We ran r2SCAN ΔSCF on r2SCAN+rVV10 geometries on a surface Al atom (bonded to 4 O, and to F of the adsorbate; 1.1 Å below the adsorbate-free surface's top heavy atom) beside reacted WF6 (split into F5W (on Al and O) and F (on Al)) on bare amorphous Al2O3 (coverage 0.90 per nm²) (remark: its lab check passed, but had no case like this; one small patch, and a learned potential made the glass; other products may be lower) and found that its Al 2p3/2 relative binding energy (substrate line set to zero) is 0.49 eV, its Al 2p3/2 initial-state shift vs. the substrate line is 0.31 eV and its Al 2p3/2 core-level shift from the substrate line (final-state part only) is 0.18 eV.